DFT results

HSE predicts that Ta on Mo's site beside O on S's site in free-standing monolayer 2H-MoS2 (remark: the spin is unsure; such sites, shapes and spins missed their lab check) has a spin magnetic moment per supercell, charge state +1 of 2 Bohr magnetons.
HSE gives O_i point defect near the interface of a-HfO2 on a-InGaZnO4 (3.9 Å deep in the a-HfO2 layer measured from interface 1, with bonds to 3 Hf and 1 O when charged +2, and to 3 Hf when charged -2) (remark: one site in one model) a total spin magnetisation in charge state +1 of 1 Bohr magnetons, a shortest bond distance from the O atom, to a neighboring O, charge state +1 of 1.303 Å, a Q(O) from IAO analysis, charge state +1 of -0.25 e and a Hirshfeld spin population of the most spin-polarized atom, O, charge state +1 of 0.54 Bohr magnetons.
HSE predicts that a single Si vacancy in the near-interface region of Si3N4 on (001)-oriented Si (3.8 Å on the Si side of interface 2, site bonded to 4 Si atoms) (remark: one site in one model) has a total spin magnetisation in charge state -1 of 1 Bohr magnetons, a d_min(Si–Si) across the vacancy, q = -1 of 2.55 Å and a Hirshfeld spin population of the most spin-polarized atom, Si, charge state -1 of 0.27 Bohr magnetons.
HSE gives C_i near the SiO2/4H-SiC interface, polar (0001) and (000-1) faces (Δz = 4.2 Å into 4H-SiC from interface 1 (SiO2 on the (0001) Si face), bonded to 1 C + 2 Si when q = +2 and to 1 C + 3 Si when q = -2) (remark: one site in one model; its depth differs with its charge) a total spin magnetisation in charge state -2 of 0.00 Bohr magnetons, a shortest bond distance from the C atom, to a neighboring C, charge state -2 of 1.458 Å and a Q(C) from IAO analysis, charge state -2 of -0.89 e.
HSE predicts that an O vacancy with added 2 F near the interface of amorphous HfO2 on amorphous InGaZn4O7 (1.8 Å into the amorphous HfO2 from interface 1) (remark: one site in one model) has a total spin magnetisation in charge state 0 of 0.00 Bohr magnetons.
HSE gives V_O with added N near the a-SiO2/a-InGaZnO4 interface (model 2) (1.7 Å into the a-SiO2 from interface 1) (remark: one site in one model) a total spin magnetisation in charge state +3 of 0.00 Bohr magnetons, a nearest-neighbour distance of the N atom (N–O), q = +3 of 1.188 Å and a Q(N) from IAO analysis, charge state +3 of -0.12 e.
HSE predicts that a Ge vacancy near the interface of pseudomorphic Si0.75Ge0.25 on Si(001) (0.7 Å into the Si0.75Ge0.25 from interface 1, at a site bonded to 4 Si) (remark: one site in one model) has a total spin magnetisation in charge state +2 of 0.00 Bohr magnetons and a d_min(Si–Si) across the vacancy, q = +2 of 3.68 Å.
HSE predicts that complex of one oxygen vacancy and 2 hydrogen atoms near the a-Al2O3/a-In3GaZn2O8 interface (0.4 Å into the a-In3GaZn2O8 from interface 1) (remark: one site in one model; the passivant doesn't stay bonded at the defect) has a total spin magnetisation in charge state +3 of 1 Bohr magnetons and a Hirshfeld spin population of the most spin-polarized atom, Ga, charge state +3 of 0.44 Bohr magnetons.
HSE gives Sn on Zn's site with added H near the interface of amorphous Al2O3 on amorphous InGaZn4O7 (6.8 Å into the amorphous InGaZn4O7 from interface 1) (remark: one site in one model) a total spin magnetisation in charge state +2 of 1 Bohr magnetons and a Hirshfeld spin population of the most spin-polarized atom, Sn, charge state +2 of 0.35 Bohr magnetons.
HSE gives Au substitutional at the S site of freestanding single-layer 1T-HfS2 (remark: such sites, shapes and spins missed their lab check) a spin magnetic moment per supercell, charge state +1 of 0.0 Bohr magnetons, a d(Au–Hf) to the nearest neighbour at q = +1 of 2.85 Å and a Bader charge on Au (q = +1) of -0.57 e.
HSE gives a Si dangling bond (backed by three Si) near the interface of nitrided SiO2 on Si(001) (1.4 Å into the Si from interface 1) (remark: one site in one model) a total spin magnetisation in charge state -1 of 0.00 Bohr magnetons, a shortest bond distance from the Si atom, to a neighboring Si, charge state -1 of 2.367 Å and a Q(Si) from IAO analysis, charge state -1 of -0.30 e.
HSE gives an O vacancy with added NH near the interface of amorphous HfO2 on amorphous In2O3 (2.4 Å into the a-In2O3 from interface 1) (remark: one site in one model; the passivant doesn't stay bonded at the defect) a total spin magnetisation in charge state +4 of 2 Bohr magnetons and a Hirshfeld spin population of the most spin-polarized atom, N, charge state +4 of 0.97 Bohr magnetons.
HSE gives Mo-substitutional Au in freestanding ML 2H-MoTe2 (remark: the spin is unsure; such sites, shapes and spins missed their lab check) a spin magnetic moment per supercell, charge state +2 of 3 Bohr magnetons.
HSE gives an N vacancy near the interface of SiO2 on Si3N4 (5.8 Å into the amorphous Si3N4 from interface 1, at a site bonded to 3 Si) (remark: one site in one model) a total spin magnetisation in charge state -3 of 0.00 Bohr magnetons and a d_min(Si–Si) across the vacancy, q = -3 of 2.37 Å.
HSE gives a germanium vacancy close to the interface between SiO2 and Si0.75Ge0.25(001) strained to the Si lattice constant (z = 6.3 Å into Si0.75Ge0.25, with z = 0 at interface 1, site surrounded by 1 Ge and 3 Si nearest neighbours) (remark: one site in one model) a total spin magnetisation in charge state -2 of 0.00 Bohr magnetons and a d_min(Si–Si) across the vacancy, q = -2 of 2.68 Å.
HSE predicts that Re_Zr in free-standing monolayer β-ZrNCl (remark: such sites, shapes and spins missed their lab check) has a spin magnetic moment per supercell, charge state +2 of 1 Bohr magnetons, a d(Re–N) to the nearest neighbour at q = +2 of 1.79 Å, a Bader charge on Re (q = +2) of 2.25 e, a spin magnetic moment per supercell, charge state +1 of 2 Bohr magnetons, a d(Re–N) to the nearest neighbour at q = +1 of 1.96 Å and a Bader charge on Re (q = +1) of 2.08 e.
HSE predicts that Ge on In's site with added H near the interface of amorphous HfO2 on amorphous In3GaZn2O8 (3.3 Å into the amorphous In3GaZn2O8 from interface 1) (remark: one site in one model) has a total spin magnetisation in charge state 0 of 0.00 Bohr magnetons.
HSE predicts that substitutional Se on the Mo site of freestanding single-layer Janus MoSSe (2H phase) (remark: such sites, shapes and spins missed their lab check) has a spin magnetic moment per supercell, charge state +1 of 1 Bohr magnetons, a spin magnetic moment per supercell, charge state -1 of 1 Bohr magnetons and a spin magnetic moment per supercell, charge state -2 of 0.0 Bohr magnetons.
RPBE-D3(0) on r2SCAN+rVV10 geometries predicts that one Cl atom on free-standing pristine monolayer 1H-WS2 (at the transition state for passing through) has a net spin moment of 1 Bohr magnetons.
HSE gives H_i point defect near the interface of a-ZrO2 on a-Al2O3 (within amorphous Al2O3, 1.7 Å off interface 1, attached to 1 O in charge state q = +1, to 1 Al in charge state q = -1) (remark: one site in one model) a total spin magnetisation in charge state +1 of 0.00 Bohr magnetons, a nearest-neighbour distance of the H atom (H–O), q = +1 of 0.981 Å and a Q(H) from IAO analysis, charge state +1 of 0.38 e.
HSE06+D3(BJ) gives a Mo vacancy near the interface of h-BN on monolayer MoS2 (3.1 Å into the monolayer MoS2 from interface 2, at a site bonded to 6 S) (remark: one site in one model; the carrier is trapped on other atoms nearby; a broken-symmetry spin state) a total spin magnetisation in charge state -1 of 1 Bohr magnetons, a d_min(S–S) across the vacancy, q = -1 of 2.03 Å and a Hirshfeld spin population of the most spin-polarized atom, Mo, charge state -1 of 0.56 Bohr magnetons.
HSE06+D3(BJ) predicts that an O vacancy with added H near the interface of amorphous HfO2 on monolayer WSe2 (2.0 Å into the amorphous HfO2 from interface 1) (remark: one site in one model) has a total spin magnetisation in charge state +1 of 0.00 Bohr magnetons, a nearest-neighbour distance of the H atom (H–Hf), q = +1 of 2.172 Å and a Q(H) from IAO analysis, charge state +1 of -0.37 e.
HSE predicts that a Si dangling bond (backed by two Si and one Ge, a centre of the Pb family) with B in place of the Si near the interface of Si0.5Ge0.5(001)/SiO2 interface with Si0.5Ge0.5 pseudomorphically strained to Si (d_int = 0.9 Å (in Si0.5Ge0.5, from interface #1)) (remark: one site in one model) has a total spin magnetisation in charge state 0 of 0.00 Bohr magnetons, a nearest-neighbour distance of the B atom (B–Si), q = 0 of 1.971 Å and a Q(B) from IAO analysis, charge state 0 of -0.50 e.
r2SCAN+rVV10 gives one F atom on defective freestanding ML h-BN (single V_B) (at the maximum of the minimum-energy path through the sheet) a net spin moment of 0.00 Bohr magnetons, a size of the largest atomic moment that opposes the main one (in its PAW sphere) of 0.64 μB and a size of the largest atomic moment (in its PAW sphere) of 0.64 μB.